PBE predicts that a two-dimensional crystal of BiSbI5Br has a mean NN distance of 2.995 Å, a thickness excluding van der Waals radii of 3.680 Å, an a-axis length of 7.636 Å, a lattice parameter b of 7.642 Å, an average bond length from I to its 2 closest atoms of 3.086 Å and an average bond length from Br to its 2 closest atoms of 2.901 Å. LDA predicts that InGa2Al2Sb5 (Cm) has a calculated occupied-unoccupied gap of 0.000 eV. HSE03 gives AlInGa2Cu2O8 (Pm) a magnetization M of 0.14 μ_B/atom. RPBE gives Nb_W in scheelite CaWO4 (1/4 substitution) a calculated widest DOS gap near the Fermi level EF of 3.768 eV and a calculated occupied-unoccupied gap of 0.000 eV. PBEsol gives the IrPd3(10-10) surface (P-3m1) (d_slab = 9.4 Å) (remark: doubtful: it includes the strain energy of another functional's geometry) a specific surface energy of 1.93 J/m2. PBE gives Au_Mn in manganosite (MnO) (1/16 substitution) (remark: not the ground state; doubtful) a substitution energy of 2.09 eV. PBE+D3(BJ) predicts that a sheet of PtCdSb3 (I4mm) (3 layers) has a mean NN distance of 2.838 Å, a thickness excluding van der Waals radii of 22.08 Å and an average layer spacing d_avg of 8.194 Å. PBE gives V_Cs× in vacancy-ordered double perovskite Cs2SnBr6 (36 atoms/cell) (remark: doubtful) a net spin magnetization integrated over the cell of 0.983 μB. revPBE+D3(BJ) gives Ba2CaPbO (P4/mmm) a bulk modulus B of 39 GPa. PBE predicts that the Hg2ZnS2Se(11-20) surface (P3m1) (d_slab = 4.2 Å) has an EA of 4.19 eV. PBE predicts that S substituting for P (site 2 of 2) in Ga2PAs (Cm) (12.5% S) has an a-axis length of 13.25 Å, a lattice parameter b of 3.992 Å, a unit-cell parameter c of 6.923 Å, an average distance from the impurity site to the 4 nearest atoms of 2.495 Å and a change in average atomic volume of 1.344 %. PBE gives Zn substituting for Ga in GaP (R3m) (under +1.6% of biaxial strain in the (111) plane, 1 in 16) a substitution energy of 0.85 eV.